Simulation summary

1. Sr2Pt4ZnAl3 [P-4m2]: r²SCAN absorptive part of the interband relative permittivity at 3 eV 6.5, absorptive part of the interband relative permittivity at 5 eV 4.2
2. tetragonal HfNbMn₂ [I4/mmm]: r²SCAN theoretical band gap with SOC 0.00 eV
3. tetragonal Sr₂Ir₃PdAs₄ [P-4m2]: r²SCAN partial DOS of Sr 4d states at EF per eV and Sr atom 0.27, partial DOS of Ir 5d states at EF per eV and Ir atom 0.51, partial DOS of Pd 4d states at EF per eV and Pd atom 0.36, partial DOS of As 4s states at EF per eV and As atom 0.023, partial DOS of As 4p states at EF per eV and As atom 0.31
4. Na3PtSc3O8 [R-3m]: r²SCAN volume 12.3 A^3/atom